Computed values

1. magnesium scandium sulfide (MgSc3S) (space group Pm-3m, no. 221), selenium-for-sulfur substitution, dopant: Se, 25%: PBEsol density of states within about 0.4 eV of the Fermi level 0.899 states/eV per atom
2. lead manganese chloride (PbMn2Cl6) (space group P-31m, no. 162): PBEsol lowest optical phonon at the zone centre (negative if imaginary) 47.06 cm⁻¹